Calculated properties

- α-cristobalite SiO₂(101) with a single-silanol surface concentration of 4.9 × 10¹⁴ cm⁻², reaction O-W(NtBu)2(NMe2)* + NH3 → O-W(NtBu)2(NH2)* + HNMe2 (co-reactant's ligand exchange; following O-H* + W(NtBu)2(NMe2)2 → O-W(NtBu)2(NMe2)* + HNMe2; the grafted W is bonded to one O of the surface), 1.63 nm² surface cell: r²SCAN+rVV10 length of the new W-N bond in the product 2.02 Å, length of the new H-O bond in the product 0.97 Å